Simulation summary

crystal & symmetry & method & vibrational free energy at 50 K [meV per atom] & vibrational free energy at 100 K [meV per atom] & vibrational free energy at 200 K [meV per atom] & vibrational free energy at 298 K [meV per atom] & vibrational free energy at 600 K [meV per atom] & vibrational free energy at 1000 K [meV per atom] \\
\hline
M'-lutetium tantalate & P2/c & r²SCAN & 67 & 65 & 55 & 38 & -52 & -225 \\
Dy3Ni6Ga2 intermetallic & Im-3m & r²SCAN & 27 & 23 & 3 & -29 & -169 & -416 \\